Simulation summary

K2Li3AgV2O8 [P-4]; optB88-vdW; me* 1.65 m_0
Bi2SrO6 [No. 162]; CAM-B3LYP; calculated width of the largest electronic gap close to EF 5.772 eV; calculated electronic gap between occupied and empty levels 5.772 eV; vs measured: optical gap 2.0 eV (diffuse reflectance)
SnFe2Ta [No. 225], Sn_Ta^0, 32-atom cell, from the pure elements; PET-OMat-S (machine-learned potential) (remark: not the ground state); E_f 1.46 eV
Al3GaN2P2 [No. 8], C_N (next to 3 Al and 1 Ga), 1 in 8; PET-OMat-S (machine-learned potential); substitution energy E_sub 2.06 eV
PbCs2F6 [No. 164], (10-10)-oriented surface, 11.1 Å film; r2SCAN+SOC; IP 7.80 eV
AlNb8 [No. 69], Zr_Nb (next to 2 Al and 12 Nb), 12.5% Zr; SG4; average DOS within approximately ±0.4 eV of the Fermi level 1.127 states/eV per atom
PdCu4Sb [F-43m], Li substituting for Cu, 1 in 16; r2SCAN+rVV10 (remark: doubtful: it includes the strain energy of another functional's geometry); substitution energy E_sub -0.40 eV
Cr4N [Fdd2], (110) surface, 9.4 Å film; DFT-HSE06; average DOS within approximately ±0.2 eV of the Fermi level 0.431 states/eV per atom